Computed values

TaNi2Al5 (space group I4/mmm) by MN15-L → DOS near E<sub>F</sub> (about ±0.4 eV) 0.285 states/eV per atom
ordered Hf<sub>0.75</sub>Zr<sub>0.25</sub>P (space group P3m1) by vdW-DF-cx → DOS near E<sub>F</sub> (about ±0.4 eV) 0.276 states/eV per atom
Ni5Sn (space group R32) by DFT (LDA) (remark: doubtful: the run may have ended in a false, metastable or unconverged electronic or spin state) → spin polarization ratio near the Fermi energy -1.51 %, largest single-site spin moment (m<sub>max</sub>) 0.023 Bohr magnetons
CuBiO3 (space group P21/c), (001) surface, 4.2 Å film by DFT-HSE06 → calculated minimum direct band gap 2.041 eV
rhombohedral Mn<sub>5</sub>Al<sub>8</sub>, Cr<sub>Al</sub> center (next to 9 Al and 3 Mn), substitution level 1/16 by DFT-HSE06 → DOS near E<sub>F</sub> (about ±0.4 eV) 0.406 states/eV per atom, spin polarization ratio near the Fermi energy -29.24 %, net spin magnetic moment per cell 38.48 Bohr magnetons, largest single-site spin moment (m<sub>max</sub>) 4.026 Bohr magnetons
Ge10SiC (space group Cm) by r2SCAN+rVV10 → DOS near E<sub>F</sub> (about ±0.4 eV) 0.080 states/eV per atom
TlCl (space group Fm-3m), (001) surface, 9.5 Å film by TASK → electron affinity χ 1.17 eV
HfPdSi (space group Pnma), Pd<sub>Hf</sub><sup>0</sup> center, 24-atom cell, μ<sub>i</sub> = μ<sub>i</sub>(pure element) by DFT-r2SCAN → formation energy E<sub>f</sub> 2.15 eV
WCr3, (110) film, about 8 Å thick, with Mo for the outermost Cr by DFT-r2SCAN → DOS near E<sub>F</sub> (about ±0.2 eV) 0.898 states/eV per atom
CuAl2-type iron distannide, Nb<sub>Fe</sub> center, Nb doping level: 25% by optB86b-vdW (remark: not the ground state) → DOS near E<sub>F</sub> (about ±0.4 eV) 0.688 states/eV per atom, spin polarization ratio near the Fermi energy -22.57 %, net spin magnetic moment per cell 3.925 Bohr magnetons, largest single-site spin moment (m<sub>max</sub>) 1.954 Bohr magnetons
Ba2TiSnO6 (space group Pmm2), P substituting for O (site 1 of 5), 1 in 24 by r2SCAN+rVV10 → net spin magnetic moment per cell 1 Bohr magnetons, largest single-site spin moment (m<sub>max</sub>) 0.447 Bohr magnetons
CsKO2 (space group C2/c), Ca substituting for K, 1 in 8 by DFT-r2SCAN → substitution energy -0.52 eV